Computed values

Formula & Space group & System & Theory & Remark & Result \\
\hline
monoclinic ZrO2 & P21/c, #14 & S-for-O substitution, charge -1, spin 1/2, on the O site with 3 Zr at a mean 2.09 Å, about C1 symmetry, nucleus: Zr with 7 O at 2.07 to 2.28 Å, 3.17 Å from the atom with the most spin & hybrid DFT (HSE06) & hardly checked against measurements for such a metal; much of the isotropic part may be the PAW potential's error; the isotropic part is numerically unsure by about 3 MHz; the orbital term is left out, and may be large; the isotropic part lacks core polarization & isotropic ⁹¹Zr HFCC 30.3 MHz \\
Q³ α-cristobalite SiO2(101) surface (4.9 SiOH nm⁻²) & - & band of the O-H stretch of OH bonded to Hf (the 2nd highest in wavenumber of 3 such; one mode per cell) at the reacting site before the step Hf-O-H* + ZnEt2 → Hf-O-ZnEt* + C2H6 (earlier: HfCl4 binds at O-H and loses Cl as HCl, then H2O replaces the grafted group's Cl with OH, releasing HCl (three times)), cell area 1.6 nm² & DFT (PBEsol) & such values missed their lab check in r2SCAN+rVV10 & harmonic frequency 3752 cm⁻¹ \\
Ta–O bond cleavage in TaO(OH)2-OTaO(OH)2 (a cluster model of Ta2O5) by OH⁻ in aqueous solution & - & no explicit water beyond the model, etchant concentration 1 mol·L⁻¹, hydrolysis mechanism & B3LYP-D4/C-PCM & this method missed its lab check; rough, as its top isn't a saddle; the metal has fewer neighbors than in many solids, so may react far more easily than its film; the metal may hold too few waters; with so few waters the barrier may be far off; ωB97M-V's barriers on metals are below measured ones; forms with a further bridge, which can be much lower, were left out & Gibbs energy change at 25 °C on going from the structure at the foot of the ωB97M-V barrier to the one at its top 43.7 kJ mol⁻¹ \\
indium at the coincidence-lattice interface between Cu(111) and the N-terminated (000-1) face of wurtzite-structure AlN & - & most energetically favourable site, 1 impurity atom per 0.72 nm², cell matching 13:9, misorientation 13.9°, strain on AlN -2.2%/-2.2% & DFT (r2SCAN) & an idealized interface, with no sites tried inside the AlN & d_min(In-N) at the In solute 2.07 Å; d_min(In-Cu) at the In solute 2.48 Å; Q_Bader(In solute) 0.82 e; Hirshfeld-partitioned magnetic moment of solute In 0.00 μ_B; site volume of the In solute from Voronoi tessellation 15.8 Å^3 \\
gas-phase dissociative ionization e⁻ + GeH3(NHtBu) → GeH2(NHtBu) + H⁺ + 2 e⁻ & - & - & CCSD(T)//ωB97X-D3(BJ) & not checked against measurements & E_th (thermochemical, 0 K) 17.04 eV \\
AlN(10-10), with one OH on each top Al and one H on each top N & - & intact adsorbed AlCl3, coverage 1.08 per nm² & r2SCAN on r2SCAN+rVV10 geometries & the surface is metastable, as it has a lower form; a bond of the surface opens & adsorbate-induced vacuum level shift relative to the adsorbate-free surface 1.31 eV \\
P migration at Mo(111) (toward the bulk) & - & P coverage 1.9 nm⁻², inward, lowest-energy surface site → lowest-energy site at 2.15–4.3 Å depth & BEEF-vdW + harmonic transition-state theory on rescaled rev-vdW-DF2 geometries and vibrations & not checked against measurements; run without spin, though it may be magnetic; the saddle leads to a state with a displaced host atom & decimal logarithm of the rate constant k in reciprocal seconds at 200 °C -48.0; decimal logarithm of the rate constant k in reciprocal seconds at 300 °C -37.6; decimal logarithm of the rate constant k in reciprocal seconds at 400 °C -30.2 \\
ordered Hf0.5Zr0.5O2 & Pc, #7 & complex formed by a missing O atom and a Si-for-Hf substitution, polar orthorhombic phase, Hf and Zr in alternate (001) planes, charge -1, spin 1/2, on the O site with 2 Hf and 1 Zr at a mean 2.11 Å, about C1 symmetry, nucleus: O with 1 Si at 1.73 Å, 1 Hf at 2.09 Å and 1 Zr at 2.28 Å, 1.73 Å from the atom with the most spin & PBEsol on HSE06 geometries & the sign means little, as η is near 1 & ¹⁷O quadrupole coupling constant -2.68 MHz \\